formula & system & theory & result \\
\hline
gaseous [AlBr3]2 & - & PBE0-D3(BJ) & minimum Al-Br distance from the central atom to a ligand 2.235 angstrom; longest Al–Br coordination distance at the Al center 2.429 angstrom; intrinsic atomic orbital (IAO) charge of the central Al atom 0.72 e; QTAIM atomic charge q(Al) at the central atom 2.34 e; M–M distance, where M is the central atom 3.317 angstrom \\
gaseous AlBr3⁺ & doublet, cation of: aluminium tribromide & ωB97X-D3(BJ) & center-to-ligand d_min(Al–Br) 2.154 angstrom; maximum Al–Br distance (central atom to ligand) 2.270 angstrom; smallest Br–Al–Br valence angle 81 °; max. bond angle Br-Al-Br 139 ° \\
gaseous AlBr3(OMe2) & name: tribromo(dimethyl ether)aluminium & ωB97X-D3(BJ) & center-to-ligand d_min(Al–Br) 2.260 angstrom; maximum Al–Br distance (central atom to ligand) 2.270 angstrom; Al-O internuclear distance 1.914 angstrom; smallest Br–Al–Br valence angle 115 °; max. bond angle Br-Al-Br 116 °; min ∠Br-Al-O 100 ° \\